W2Ta (I4/mmm) by GGA-PBEsol => mass per unit volume 18.69 g cm⁻³, average distance from each atom to its closest neighbor 2.744 Å, cell length a 3.185 Å, unit-cell parameter c 9.610 Å, average distance from the Ta site to its 8 nearest neighbors 2.784 Å
W3Sb7 (Im-3m) by DFT-LDA => volume 21.5 Å³/atom
Ga3AlP3As (Cm), biaxially strained by +2.4% in the (001) plane by GGA-PBE => volume 22.1 Å³/atom
LiTaF3 (R-3) by MS2 (remark: doubtful: it includes the strain energy of another functional's geometry) => formation energy from the elements -2.30 eV per atom
ZrOSe (P213) by HSE => calculated direct band gap 3.642 eV
SrAl2PbO6 (I-42m) by r²SCAN (remark: doubtful: the gap is so narrow that the bands may be inverted) => hole effective mass mh* harmonically averaged over directions 1.445 m_0
AgLuS2 (R-3m) by LDA (VWN)+SOC => effective mass of electrons 0.56 m_0
InScAl2N4 (P3m1), on the lattice of InGaAl2N4 by HSE => calculated energy gap 2.85 eV